DFT results

PBE+U gives monoclinic CsTiV₂O₇ in P2/c an atomic volume of 14.3 Å3/atom.